| crystal | symmetry | theory | result |
|---|---|---|---|
| FeMn2Ge | P4/mmm | r2SCAN | volume 13.1 Å³ per atom |
| TlCs2F5 | C2/m | G0W0 from r2SCAN (with r2SCAN's spin-orbit coupling added) | calculated least direct gap by G0W0 with spin-orbit coupling 6.44 eV; calculated excess of the least direct gap over the band gap by G0W0 with spin-orbit coupling 0.04 eV |